{"formula": "reaction IrF2* + H* → IrF* + HF* on Ir(211) precovered with 3.7 N per nm²", "case": "in-plane cell area 1.09 nm²", "xc": "harmonic transition-state theory on r²SCAN+rVV10//rev-vdW-DF2", "remark": "the same calculation in rev-vdW-DF2 missed its lab check on clean surfaces' barriers; an adsorbed state may be short-lived", "log10 of the forward rate constant in site⁻¹ s⁻¹ at 200 °C and unit coverages": 9.0, "log10 of the forward rate constant in site⁻¹ s⁻¹ at 300 °C and unit coverages": 9.7, "log10 of the forward rate constant in site⁻¹ s⁻¹ at 400 °C and unit coverages": 10.2}